First-principles data

compound; system; method; remark; stable charge state q for EF anywhere in the GaN band gap [e]
O vacancy with added 2 F near the interface of SiO2 on the polar faces of GaN; 0.7 Å into the amorphous SiO2 from interface 1, the Ga face, (0001), of GaN against SiO2; HISS; "one site in one model; shallow levels aren't counted"; 0.00
a Ga dangling bond (backed by three N) with added F near the interface of Al2SiO5 on GaN(0001); 0.8 Å into the GaN from interface 1, the Ga face, (0001), of GaN against Al2SiO5; DFT-HSE06; "one site in one model; shallow levels aren't counted; a lower structure may be missing; the passivant also bonds to other atoms"; 0.00
N vacancy with added O near the interface of Al2O3 on GaN(0001); 1.5 Å into the GaN from interface 1, the Ga face, (0001), of GaN against Al2O3; DFT-HSE06; "one site in one model; shallow levels aren't counted"; 1
N vacancy in the near-interface region of Si₃N₄ on polar-face GaN; 6.0 Å into the GaN from interface 2, the N face, (000-1), of GaN against Si3N4, at a site bonded to 4 Ga; DFT-r2SCAN; "one site in one model; shallow levels aren't counted"; 1